{"compound": "bixbyite indium oxide", "space_group": "No. 206", "system": "cobalt atom occupying an indium lattice site (CoIn), charge +1, spin 1/2, on the In site with 6 O at a mean 2.18 Å, about S6 symmetry, nucleus: In with 6 O at 2.11 to 2.22 Å, 3.82 Å from the atom with the most spin, mean of 6 alike", "method": "HSE06 hybrid DFT", "remark": "the isotropic part lacks core polarization", "isotropic hyperfine coupling constant a_iso for ¹¹⁵In [MHz]": 34.4, "¹¹⁵In anisotropic HF coupling A_aniso (A∥ = A_iso + 2A_aniso) [MHz]": 0.68}